Q: What does ωB97X-D3(BJ) give for the product complex of the gas-phase protolysis Rh(MeCp)(chd) + PH3 → Rh(PH2)(chd) + MeCpH (singlet; MeCpH: 1-methylcyclopentadiene, chd: 1,3-cyclohexadiene)?
A: The H–C separation for the bond created by the reaction is 1.10 angstrom and the MBO(H–C) for the bond formed during the reaction is 0.94.

Q: What does ωB97X-D3(BJ) give for the product complex of the gas-phase protolysis Ru(MeCp)2 + CH3OH → Ru(CH3O)(MeCp) + MeCpH (singlet; MeCpH: 1-methylcyclopentadiene)?
A: The H–C separation for the bond created by the reaction is 1.10 angstrom and the MBO(H–C) for the bond formed during the reaction is 0.93.